Simulation summary

GGA-PBEsol gives a (100)-oriented surface of CoAg2Cu in Ama2 (8.6 Å film) a surface energy of 1.25 J/m².
PET-OMat-S (machine-learned potential) predicts that W3AlMo2N6 in Cm (remark: doubtful: the cell and its end members may not have kept one structure) has an energy of mixing from WMoN2 and WAlN2 in the Cm structure of 12.86 meV/atom.
DFT-LDA gives a sheet of Bi2Te2Se in R-3m (1 layer) an ionization energy of 5.55 eV.
revPBE gives LaIn6 in P4/nbm a density of states within about 0.4 eV of the Fermi level of 0.272 states/eV per atom.
GGA-PBEsol predicts that a bismuth-for-silicon substitution (site 3 of 5) in PbSi5Ge6 in P3m1 (6.67% Bi) has a density of states within about 0.4 eV of the Fermi level of 0.170 states/eV per atom.
GGA-PBE gives a (111)-oriented surface of NiAg3 in Pm-3m (11.3 Å film) (remark: doubtful: it includes the strain energy of another functional's geometry) a surface energy of 0.88 J/m².
PET-OMat-S (machine-learned potential) predicts that a neutral Pd-on-Si antisite in PtPdSi in I-4m2 (24-atom cell, from the pure elements) (remark: doubtful) has a formation energy of 2.43 eV.
HSEsol predicts that rock-salt yttrium mononitride in Fm-3m has a computed band gap of 1.05 eV. As measured, YN (Fm-3m) has a band gap of 1.5 eV.
GGA-PBE predicts that a (111)-oriented surface of VIr3 in Pm-3m (4.4 Å film) has a computed band gap of 0.00 eV.
r2SCAN+D3(BJ) gives MoW2Se3Te3 in Cm a density of 8.748 g/cm³, a mean distance to the nearest neighbour of 2.595 Å, a lattice constant a of 5.922 Å, a lattice constant b of 10.26 Å, a lattice constant c of 7.053 Å and a β of the conventional cell of 106.3 °.
GGA-PBEsol predicts that a (110)-oriented surface of zinc-blende aluminium arsenide in F-43m (18.1 Å film) has a surface energy of 0.82 J/m².
GGA-PBE predicts that In3Ga2P5 in Imm2 has a density of 4.404 g/cm³, a mean distance to the nearest neighbour of 2.454 Å, a lattice constant a of 4.078 Å, a lattice constant b of 20.48 Å, a lattice constant c of 5.767 Å and a mean distance from Ga to its 4 nearest neighbours of 2.418 Å.
HSE06@PBE predicts that a (100)-oriented surface of GaAl2PAs2 in I-4m2 (6.0 Å film) has an ionization energy of 5.71 eV.
MACE-MPA-0 (machine-learned potential) predicts that an indium-for-tin substitution in strontium tin oxide in Imma (1 in 6) has a substitution energy of 1.57 eV.
GGA-PBE gives the (110) surface of zinc-blende CdS in F-43m (10.5 Å film) an ionization energy of 5.97 eV. Experiment gives CdS (phase not stated) an ionisation energy of 6.7 eV (single crystal, (110) face, 1x1 surface).
GGA-PBE predicts that a slab model of the (010) surface of WMoSi4 (about 8 Å thick ({001} on the underlying tetragonal axes), with As for the outermost Si) (remark: doubtful) has a density of states within about 0.2 eV of the Fermi level of 0.780 states/eV per atom.